Calculations on an interstitial H atom in double perovskite Ca₂INaO₆ with r²SCAN with HSE06 band edges (remark: further charges may be stable) yield a charge-state transition level (+1/-1) referenced to the VBM of 3.42 eV and a charge-state transition level (+1/-1) under the CBM of 1.47 eV.
With r²SCAN with HSE06 band edges, we obtain for Nb on Hf's site in Y2Hf2O5Se2 (I4/mmm) (remark: further charges may be stable) a number of unpaired electrons per defect of charge +1 of 0.00, a number of unpaired electrons per defect of charge 0 of 1 and a number of unpaired electrons per defect of charge -1 of 2.